DFT results

hexagonal molybdenum ditelluride (MoTe2) in P63/mmc, No. 194, (0001) cleavage, 2H polytype, cut between atomic planes 3.52 Å apart, with Te outermost on both sides by optB88-vdW on rescaled r2SCAN+rVV10 geometries (remark: not checked against measurements) → relaxed work of separation W_sep in the 1×1 surface cell (both surfaces combined) 0.362 J/m^2, unrelaxed work of separation (both surfaces combined) 0.362 J/m^2, σ_max in rigid decohesion (estimated at the r2SCAN+rVV10 peak-traction opening) 1.42 GPa
rhombohedral alumina (Al2O3) in R-3c, No. 167, (10-11) cleavage, corundum-type structure, with a stepped cut in a cell of 5.13 × 8.46 Å at 95° by HSE06 on r2SCAN geometries (remark: not checked against measurements) → relaxed work of separation W_sep for the lowest-energy structure found with r2SCAN (both surfaces combined) 4.19 J/m^2
cubic cadmium selenide (CdSe) in F-43m, No. 216, (100) cleavage, cut between atomic planes 1.53 Å apart, with Se outermost on one side and Cd on the other by PBEsol on rescaled r2SCAN geometries (remark: not checked against measurements; may be of another magnetic state; may depend on the slab's thickness) → relaxed work of separation W_sep in the 1×1 surface cell (both surfaces combined) 2.65 J/m^2, unrelaxed work of separation (both surfaces combined) 2.91 J/m^2
cubic aluminum antimonide (AlSb) in F-43m, No. 216, (110) cleavage, cut between atomic planes 2.18 Å apart, with Al and Sb outermost on both sides by HSE06 on r2SCAN geometries (remark: not checked against measurements) → relaxed work of separation W_sep in the 1×1 surface cell (both surfaces combined) 1.252 J/m^2
tetragonal diplatinum silicide (Pt2Si) in I4/mmm, No. 139, (110) cleavage, with a stepped cut in a cell of 5.58 × 5.96 Å by RPBE on rescaled r2SCAN geometries (remark: not checked against measurements) → relaxed work of separation W_sep for the lowest-energy structure found with r2SCAN (both surfaces combined) 2.72 J/m^2
Pt in Fm-3m, cleavage on the (311) plane, with a stepped cut in a cell of 2.79 × 9.24 Å by PBEsol on rescaled r2SCAN geometries (remark: not checked against measurements) → relaxed work of separation W_sep for the lowest-energy structure found with r2SCAN (both surfaces combined) 4.33 J/m^2
hexagonal cobalt (Co) in P63/mmc, No. 194, brittle cleavage along a (0001) sheet of Cr solutes occupying Co lattice sites, 4.78 Cr per nm² or 1 per 4 primitive cells of the plane, neutral cell, cut between atomic planes 1.98 Å apart by r2SCAN+rVV10 on rescaled PBEsol geometries (remark: not checked against measurements) → relaxed cleavage energy (sum over both faces) 4.99 J/m^2
cubic vanadium (V) in Im-3m, No. 229, (100) cleavage, cut between atomic planes 1.49 Å apart by PBEsol on rescaled r2SCAN geometries (remark: not checked against measurements; may be of another magnetic state) → relaxed work of separation W_sep in the 1×1 surface cell (both surfaces combined) 5.41 J/m^2, unrelaxed work of separation (both surfaces combined) 5.83 J/m^2, σ_max of the rigid traction–separation curve (estimated at the r²SCAN peak position) 32.5 GPa
tetragonal titanium trialuminide (TiAl3) in I4/mmm, No. 139, (001) cleavage, D022 structure, cut between atomic planes 2.14 Å apart, with Al outermost on one side and Ti and Al on the other by PBEsol on rescaled r2SCAN geometries (remark: not checked against measurements; may be of another magnetic state) → relaxed work of separation W_sep in the 1×1 surface cell (both surfaces combined) 3.98 J/m^2
Ge in Fd-3m, cleavage on the (100) plane, cut between atomic planes 1.42 Å apart, reconstructed in a cell of 8.03 × 8.03 Å by PBEsol on rescaled r2SCAN geometries (remark: not checked against measurements; may be of another magnetic state) → relaxed work of separation W_sep for the lowest-energy structure found with r2SCAN (both surfaces combined) 1.917 J/m^2
cubic niobium carbide (NbC) in Fm-3m, No. 225, (111) cleavage, cut between atomic planes 1.29 Å apart, with C outermost on one side and Nb on the other by PBEsol on rescaled r2SCAN geometries (remark: not checked against measurements; may be of another magnetic state; may depend on the slab's thickness) → relaxed work of separation W_sep in the 1×1 surface cell (both surfaces combined) 8.94 J/m^2
cubic molybdenum (Mo) in Im-3m, No. 229, cleavage fracture along a (100) sheet of H_i defects, 5.03 H per nm² or 1 per 2 primitive cells of the plane, neutral cell, cut between atomic planes 1.58 Å apart by RPBE on rescaled r2SCAN geometries (remark: not checked against measurements; may be of another magnetic state) → relaxed cleavage energy (sum over both faces) 4.87 J/m^2